Simulation summary

## bare W(110), reaction [C2H6N]* + AlMe3 → Me* + [C2H6N]AlMe2 (AlMe3 = trimethylaluminium) at a full inhibitor layer of bis(dimethylamino)dimethylsilane (bound by SiMe2(NMe2)2 → SiC4H12N* + C2H6N*; 1.3 per nm²), 1.48 nm² cell
r²SCAN+rVV10 results
remark: not checked against measurements
reaction energy from the separated reactants to the separated products: 0.04 eV

## the reaction Ti(CH3CH(CH3)O)* → Ti* + CH3CH(CH3)O* on Si-terminated C49-TiSi2(021) (axes a < c < b)
optB88-vdW//rev-vdW-DF2 results
remark: this method puts whole depositions too far uphill
reaction energy for separately adsorbed reactants and products: 0.47 eV

## organosilicate glass (SiCOH) with one methyl group to each Si (modelled as Si22C22O33H66), reaction Si-O + H2 → Si-H + H-O of one molecule with one Si-O bond, mean over 3 typical bonds
r²SCAN+rVV10 results
remark: this method missed its lab check on reaction energies; the glass is a bond-switching model
overall reaction energy from the free gas molecule and guest-free glass to the product (negative if downhill): 1.22 eV

## reaction MoCp(CO)2* → MoCp(CO)* + CO* on Mo(321)
RPBE//rev-vdW-DF2 results
remark: this method puts whole depositions too far uphill
reaction energy for separately adsorbed reactants and products: -0.47 eV